- HfMo2N3 (P-3m1): PET-OMAD-S (machine-learned potential) polycrystalline shear modulus in the Voigt-Reuss-Hill approximation 115.2 GPa, Young's modulus (Voigt–Reuss–Hill average) 308.3 GPa, elastic tensor component C11 467.8 GPa, elastic tensor component C12 219.6 GPa, elastic tensor component C13 270.4 GPa, elastic tensor component C33 410.0 GPa
- Cu2GaAlO4 (P-3m1): PBEsol polycrystalline shear modulus in the Voigt-Reuss-Hill approximation 70.66 GPa, Young's modulus (Voigt–Reuss–Hill average) 186.7 GPa, elastic tensor component C11 267.9 GPa, elastic tensor component C12 82.53 GPa, elastic tensor component C13 102.5 GPa
- SmLaSb2Te2 (P4mm): PET-OMat-S (machine-learned potential) polycrystalline shear modulus in the Voigt-Reuss-Hill approximation 15.69 GPa, Young's modulus (Voigt–Reuss–Hill average) 42.88 GPa, elastic tensor component C11 95.07 GPa, elastic tensor component C12 48.24 GPa, elastic tensor component C13 27.04 GPa, elastic tensor component C33 90.76 GPa
- dhcp aluminium: EAM (force field) polycrystalline shear modulus in the Voigt-Reuss-Hill approximation 22.82 GPa, Young's modulus (Voigt–Reuss–Hill average) 62.12 GPa, elastic tensor component C11 126.1 GPa, elastic tensor component C12 67.80 GPa, elastic tensor component C13 52.65 GPa, elastic tensor component C33 88.43 GPa; vs observed: Al (Fm-3m): shear modulus 26 GPa (bulk), Young's modulus 70.3 GPa (99% purity)